Calculated properties

- (EtCp)2Ru adsorbed on clean Cu(100), intact molecule, surface coverage 0.99 nm^-2: r2SCAN+rVV10 (remark: partly dissociated, with a bond stretched by over 18%) shortest Ru-Cu bond length between adsorbate and surface 2.57 Å, shortest C-Cu bond length between adsorbate and surface 2.07 Å, largest change in Ru–C bond distance upon adsorption 2.654 Å, largest change in C–H bond distance upon adsorption 0.056 Å, maximum change in C–C bond length upon adsorption 0.023 Å